{"compound": "CsCl-type RuAl Σ3 (111)[1-10] symmetric tilt boundary with Mn replacing Al", "system": "6.49 solute atoms per nm²", "method": "r2SCAN", "remark": "the solute's site lies off the boundary plane", "shortest Mn–Ru interatomic distance [Å]": 2.55, "shortest Mn–Al interatomic distance [Å]": 3.05, "q_Bader(Mn solute) [e]": 0.72, "increase in normal expansion over the pure, solute-free grain boundary [Å]": -0.03, "moment on the Mn solute atom [μB]": 3.24}